Calculated properties

Crystal, Symmetry, Theory, Result
PbSb2Te4, R-3m, r2SCAN+rVV10, frequency of the lowest-lying optical mode 33 cm-1; maximum phonon frequency ω_max at Γ (with NAC) 166 cm-1
Cl5 Li3 Nb1 O1, "P2/m, no. 10", r2SCAN+rVV10, frequency of the lowest-lying optical mode 30 cm-1; maximum phonon frequency ω_max at Γ (with NAC) 776 cm-1
Bi1 Br6 Tl3, "P42/m, no. 84", r2SCAN+rVV10, frequency of the lowest-lying optical mode -18 cm-1; maximum vibrational wavenumber 168 cm-1
tungsten oxytribromide, "P-1, no. 2", r2SCAN+rVV10, frequency of the lowest-lying optical mode 33 cm-1; maximum phonon frequency ω_max at Γ (with NAC) 760 cm-1
I1 Nb1 O2, "Pnma, no. 62", r2SCAN+rVV10, frequency of the lowest-lying optical mode 18 cm-1; maximum phonon frequency ω_max at Γ (with NAC) 849 cm-1; combined spectral width of the hyperbolic regions 434 cm-1; lowest IR-active phonon frequency 78 cm-1
Na2 Te2 Zn1, "Ibam, no. 72", r2SCAN+rVV10, frequency of the lowest-lying optical mode 59 cm-1; maximum phonon frequency ω_max at Γ (with NAC) 202 cm-1; ν(Na) for oscillation in unison with its own images 129 cm-1
NaBBr4, P21/m, r2SCAN+rVV10, frequency of the lowest-lying optical mode -20 cm-1; maximum phonon frequency ω_max at Γ (with NAC) 638 cm-1
silver dicyanamide, "P3121, no. 152", r2SCAN+rVV10, frequency of the lowest-lying optical mode 14 cm-1; maximum phonon frequency ω_max at Γ (with NAC) 2388 cm-1; combined spectral width of the hyperbolic regions 170 cm-1; lowest IR-active phonon frequency 33 cm-1